Task: estimate the EAM (force field) result for Co3Pd5 (Pmm2).
Answer: lowest q = 0 optical phonon frequency ν_opt (minus sign if imaginary) 59.30 cm^-1

Task: estimate the MACE-MPA-0 (machine-learned potential) result for Pb6MoW3O18 (R3).
Answer: lowest q = 0 optical phonon frequency ν_opt (minus sign if imaginary) 38.32 cm^-1

Task: estimate the DFT-PBEsol result for YPb3 (Pm-3m).
Answer: lowest q = 0 optical phonon frequency ν_opt (minus sign if imaginary) 67.81 cm^-1

Q: What does SevenNet-0 (machine-learned potential) give for NiV2O6 (Cmmm)?
A: The lowest q = 0 optical phonon frequency ν_opt (minus sign if imaginary) is -198.6 cm^-1.

Q: What does DFT-PBEsol give for HfCu2Zn (P4/mmm) (at the lattice parameters of TiCu2Zn)?
A: The lowest q = 0 optical phonon frequency ν_opt (minus sign if imaginary) is 123.1 cm^-1.

Q: What does SevenNet-0+D3(BJ) (machine-learned potential) give for C18H10Te4 (P-1)?
A: The lowest q = 0 optical phonon frequency ν_opt (minus sign if imaginary) is 31.45 cm^-1.

Q: What does PET-OMat-S (machine-learned potential) give for Ag9InSn2 (P-6m2)?
A: The lowest q = 0 optical phonon frequency ν_opt (minus sign if imaginary) is 10.25 cm^-1.

Task: estimate the PET-OMAD-S (machine-learned potential) result for Ta2ZnC (R-3m).
Answer: lowest q = 0 optical phonon frequency ν_opt (minus sign if imaginary) 124.4 cm^-1

Q: What does EAM (force field) give for Fe3Au5CoNi (Pm)?
A: The lowest q = 0 optical phonon frequency ν_opt (minus sign if imaginary) is 81.27 cm^-1.

Q: What does DFT-r2SCAN give for Ag2NiSn (P4/nmm)?
A: The lowest q = 0 optical phonon frequency ν_opt (minus sign if imaginary) is 69.99 cm^-1.

Task: estimate the rVV10 result for XeF2 (xenon difluoride) (I4/mmm) (under 4 GPa).
Answer: lowest q = 0 optical phonon frequency ν_opt (minus sign if imaginary) 171.3 cm^-1

Q: What does DFT-PBEsol give for N-niobium pentoxide (under biaxial strain of +1.5% in the (100) plane)?
A: The lowest q = 0 optical phonon frequency ν_opt (minus sign if imaginary) is -168.8 cm^-1.

Task: estimate the DFT-r2SCAN result for K4Cu2PSb (Amm2).
Answer: lowest q = 0 optical phonon frequency ν_opt (minus sign if imaginary) 61.97 cm^-1

Task: estimate the DFT-PBEsol result for Hf2Ir3CuSi4 (P-4m2).
Answer: lowest q = 0 optical phonon frequency ν_opt (minus sign if imaginary) 63.15 cm^-1

Q: What does DFT-r2SCAN give for Ti2FePd9 (P4/mmm)?
A: The lowest q = 0 optical phonon frequency ν_opt (minus sign if imaginary) is 80.27 cm^-1.

Task: estimate the DFT-PBEsol result for Mn2Co3GaS8 (R-3m) (remark: not the ground state).
Answer: lowest q = 0 optical phonon frequency ν_opt (minus sign if imaginary) 109.7 cm^-1

Task: estimate the PET-OMat-S (machine-learned potential) result for MgTa2Pt4Zn (R-3m).
Answer: lowest q = 0 optical phonon frequency ν_opt (minus sign if imaginary) -28.68 cm^-1

Task: estimate the SevenNet-0 (machine-learned potential) result for CoPd3Pt3 (R3m).
Answer: lowest q = 0 optical phonon frequency ν_opt (minus sign if imaginary) 28.59 cm^-1

Q: What does PET-OMat-S (machine-learned potential) give for Zr3NbCN2 (Imm2)?
A: The lowest q = 0 optical phonon frequency ν_opt (minus sign if imaginary) is 178.6 cm^-1.

Q: What does DFT-r2SCAN give for BaTaIrO6 (P312)?
A: The lowest q = 0 optical phonon frequency ν_opt (minus sign if imaginary) is -367.9 cm^-1.

Q: What does DFT-PBEsol give for Co3Al4 (I4/mmm)?
A: The lowest q = 0 optical phonon frequency ν_opt (minus sign if imaginary) is 133.5 cm^-1.

Task: estimate the DFT-PBEsol result for MgZn3Se4 (P-4m2).
Answer: lowest q = 0 optical phonon frequency ν_opt (minus sign if imaginary) 56.79 cm^-1, average ε∞ 6.654 and mean long-wavelength refractive index 2.580

Q: What does DFT-PBEsol give for InSc3O6 (Cm)?
A: The lowest q = 0 optical phonon frequency ν_opt (minus sign if imaginary) is 69.06 cm^-1, the average ε∞ is 4.641 and the mean long-wavelength refractive index is 2.154.

Task: estimate the PET-OMat-S (machine-learned potential) result for VFe6Ni7 (P4/mmm).
Answer: lowest q = 0 optical phonon frequency ν_opt (minus sign if imaginary) 49.43 cm^-1